Computed values

| Formula | Space group | Case | Theory | Result |
|---|---|---|---|---|
| Br6 Cd1 Zr1 | P-31c | - | r2SCAN+D4, averaged at 300 K | mean hole mass 4.75 mₑ |
| Hf2 Mg1 N3 | P-3m1 | - | r2SCAN+rVV10 | least plasma energy over polarisations 2.34 eV; share of sunlight that a flat surface absorbs 53 %; plasmonic quality −ε1/ε2 at 633 nm 0.11; reflectance at 633 nm 43 % |
| AcGaF6 | R-3m | - | r2SCAN+rVV10 | theoretical least direct gap 7.18 eV |
| KGa2I3Br4 | P1 | gap: HSE06, wavelength: 589, thickness: 500 | r2SCAN+rVV10 with independent particles and HSE06's gap, at long wavelengths | long-wave refractive index by independent particles 1.92; long-wave birefringence by independent particles 0.066 |
| H1 Li1 S1 | P4/nmm | - | DFT-LDA | depth of absorption at 30.4 nm by TDDFT 531.3 nm; depth of absorption at 58.4 nm by TDDFT 29.1 nm; reflectance at 30.4 nm by TDDFT 0.09 %; reflectance at 58.4 nm by TDDFT 3.1 %; depth of absorption at 30.4 nm over that at 58.4 nm 18.3 |
| B1 Lu1 N1 Ni1 | P4/nmm | - | r2SCAN, from the optical spectrum | plasma energy of the free electrons 4.45 eV |
| anti-K2NiF4-type Ba4Sb2O | - | - | G0W0 from r2SCAN (with r2SCAN's spin-orbit coupling added) | theoretical least direct gap by G0W0 with spin-orbit coupling 1.37 eV; theoretical excess of the least direct gap over the band gap by G0W0 with spin-orbit coupling 0.00 eV |
| C3 Nb4 | Pm-3m | - | r2SCAN+rVV10, from the Fermi surface | mean plasma frequency 4.23 eV |